Computed values

GaN, O at the N position adjacent to a Ga vacancy defect, charge state -2, Cs symmetry; r²SCAN; ⟨d(O–Ga)⟩ over 3 Ga neighbors of the defect O 1.903 Å; total spin moment m$_{spin}$ 0 Bohr magnetons